Computed values

An F atom (bonded to W, and to 2 Hf of the surface; one of 2 alike) of intact adsorbed WF6 on bare, unpassivated (001) surface of the monoclinic polymorph of HfO₂ (at a coverage of 0.95/nm²) was studied in r²SCAN ΔSCF on r²SCAN+rVV10 geometries (remark: its lab check passed, but had no case like this; the surface is metastable, as it has a lower form; at best metastable, as a reacted form is lower; a bond of the surface opens), where its core-level F 1s binding energy (from the vacuum level of the adsorbate-free surface, calibrated to one measured line) equals 691.98 eV.